Simulation summary

With DFT-r2SCAN, we obtain for YSbO2F2 (P-4m2) a conduction-band effective mass of 0.47 m0. Calculations on BeCd6SeTe6 (R3m) with DFT-r2SCAN yield a conduction-band effective mass of 0.12 m0. Calculations on tetragonal ordered CsMgP0.5As0.5 (P4mm) with LAK yield a conduction-band effective mass of 0.49 m0. With mBJ, we obtain for tetragonal Ba2F6Mg (I4/mmm) a conduction-band effective mass of 0.83 m0. With N12, we obtain for triclinic AlGaMgSe3Te (P1) a conduction-band effective mass of 0.21 m0. With r²SCAN+SOC, we obtain for rhombohedral Ge3Si11 (R3m) a conduction-band effective mass of 0.26 m0. With DFT-PBEsol, we obtain for monoclinic B4N3P (Cm) a conduction-band effective mass of 0.34 m0. Calculations on orthorhombic ordered Cd0.2Mg0.8Se0.8Te0.2 (Imm2) with DFT-HSE06 yield a conduction-band effective mass of 0.19 m0. With DFT (LDA), we obtain for Ga2AlNP2 (Imm2) a conduction-band effective mass of 0.12 m0. Calculations on monoclinic ordered Ba0.5Ca0.5AgAs0.75P0.25 (Cm) with DFT-r2SCAN (remark: doubtful) yield a conduction-band effective mass of 0.15 m0. Calculations on trigonal PtS8SnZr2 (P3m1) with r²SCAN+rVV10 yield a conduction-band effective mass of 0.62 m0. Calculations on tetragonal BiCa4ITe2 (I4/mmm) with DFT-r2SCAN (remark: doubtful) yield a conduction-band effective mass of 0.36 m0. Calculations on orthorhombic ordered Cd0.6Mg0.4S0.2Te0.8 (Imm2) with DFT-HSE06 yield a conduction-band effective mass of 0.16 m0. With DFT (LDA), we obtain for K3Tl2InO6 (C2/m) a conduction-band effective mass of 0.29 m0. Calculations on monoclinic BrClGe3S2 (Cm) with r²SCAN-L yield a conduction-band effective mass of 0.29 m0. With TASK, we obtain for orthorhombic OPb2S (Pmc21) a conduction-band effective mass of 0.40 m0. With DFT-HSE06, we obtain for tetragonal Cu2LaO2ScTe2 (P4mm) a conduction-band effective mass of 0.73 m0. Calculations on LaAg5F8 (I-4m2) with DFT-r2SCAN yield a conduction-band effective mass of 0.55 m0. Calculations on hexagonal BMg3N3 (P63/m) with DFT (LDA) yield a conduction-band effective mass of 0.34 m0. With DFT-PBEsol, we obtain for LiTaSe3 (R3c) a conduction-band effective mass of 0.34 m0. Calculations on orthorhombic OsP4 (C2221) with DFT (LDA) yield a conduction-band effective mass of 0.34 m0. With DFT-r2SCAN, we obtain for tetragonal Cl4H2KTl (I422) a conduction-band effective mass of 0.59 m0. With DFT-PBEsol, we obtain for tetragonal FGaMoO4 (P4/nmm) a conduction-band effective mass of 1.40 m0. Calculations on Sb3AsN4O4 (P1) with DFT (LDA) yield a conduction-band effective mass of 0.46 m0. Calculations on tetragonal ordered Mg0.8Zn0.2S (I4/m) with DFT-r2SCAN yield a conduction-band effective mass of 0.43 m0. With r²SCAN+D4, we obtain for monoclinic H2ILi (P21/m) a conduction-band effective mass of 0.58 m0. With mTASK, we obtain for tetragonal AgAl2CuS4 (I-42m) a conduction-band effective mass of 0.29 m0. Calculations on rhombohedral AsO3Sc (R3m) with DFT-PBEsol yield a conduction-band effective mass of 1.08 m0. Calculations on monoclinic F2N2Zn (C2/m) with HSE06+D3(BJ) yield a conduction-band effective mass of 0.76 m0. With rSCAN, we obtain for rhombohedral ordered BeMgSe1.5Te0.5 (R3m) (remark: doubtful) a conduction-band effective mass of 0.38 m0. With DFT-PBEsol, we obtain for Al5N3O3 (Pmm2) (remark: doubtful) a conduction-band effective mass of 0.52 m0. With optPBE-vdW, we obtain for KPS (P21/m) a conduction-band effective mass of 0.40 m0.